When a Zn atom (bonded to 3 O; to 4 O without the defect; 1.85 Å from the defect) at an O vacancy (charge 0; the missing O was bonded to 1 In and 2 Zn; nearest metals Zn at 1.9 Å, In at 1.9 Å, Zn at 2.3 Å, Ga at 2.8 Å and Ga at 3.0 Å) in amorphous InGaZnO4 is calculated with HSE06 on r2SCAN geometries (remark: such values missed their lab check; a learned potential made the glass), the nuclear quadrupole coupling constant C_Q of ⁶⁷Zn is 22.0 MHz.